Crystal; Symmetry; Method; Heat of formation [eV/atom]
Pd₆Cu₅Sb; Cmmm; r2SCAN; -0.23
TiPdCu₂Zn; P2₁/m; r2SCAN; -0.27
Ce₄O₄Br₃Cl; Amm2; r2SCAN+rVV10; -3.28
Sr₂Ir₁₂Si₇; P-3; r2SCAN; -0.73
Sc₅ZrAl₄; P4/mmm; r2SCAN; -0.38
CaLaON; R3m; r2SCAN; -2.30
LiMnInI₄; P2₁/m; r2SCAN+U+rVV10; -0.83
CaTi₈Se₁₆; P-3m1; r2SCAN+rVV10; -1.39
Ta4WMn; P4/mmm; r2SCAN; -0.06
V₁₂AlGe₃; Pmmm; r2SCAN; -0.33
Sc₄Pd₂ZnAl; R-3m; r2SCAN; -0.65
Tl₅BrF₄; C2/m; r2SCAN+rVV10; -1.64
Nb₂Cu₃Al; P6₃/mmc; r2SCAN; -0.15
TiAgGa₂; P4/mmm; r2SCAN; -0.28
AgMn(IO₃)₄; P-1; r2SCAN+rVV10; -0.60
La5IrGe2; Pbam; r2SCAN; -0.85